Simulation summary

PtBi2 in P31m, +2.4% biaxial strain in the (0001) plane, other dimensions held by DFT-PBE (remark: doubtful) => energy relative to the unstrained cell 11.33 meV/atom